DFT results

compound & symmetry & case & method & t(E_pot,max) [fs] & PKA displacement magnitude Δr at maximum E_pot [Å] & d_min(Ga–Ga) reached in the cell [Å] & shortest Ga-N interatomic distance in the supercell during the trajectory [Å] & d_min(N–N) reached in the cell [Å] \\
\hline
GaN & P6_3mc, No. 186 & Ga primary knock-on atom (PKA), wurtzite (B4), 4-fold coordinated by N, 192-atom box at 0 K, initial momentum tilted about 3° from [000-1] and 69° from the bond vector toward a neighbor, with the N atom 3.2 Å ahead lying 0.2 Å off the recoil axis, one simulation with 51.4 eV transferred to the struck atom & r2SCAN molecular dynamics & 122.2 & 2.78 & 1.92 & 1.21 & 1.06 \\